Crystal; Space group; Functional; Remark; Energy of mixing from Au3Cu2 and Pd3Cu2 in the I4/mmm structure [meV/atom]
Pd2AuCu2; Cmcm, No. 63; PBEsol; doubtful: the cell and its end members may not have kept one structure; -45.04